First-principles data

silver nickel phosphide (AgNiP) (P4/nmm), in the unit cell of MgNiP / HSE06 / theoretical electronic band gap 0.00 eV